DFT results

compound  system  functional  remark  solute binding energy relative to a substitutional site in bulk Ru, negative if bound [eV]
copper at the (11-24)[1-100] symmetric tilt grain boundary in hcp ruthenium  substituting for Ru 1.8 Å from the boundary plane, one solute atom per 0.65 nm²  DFT-r2SCAN  this method missed its lab check  -0.22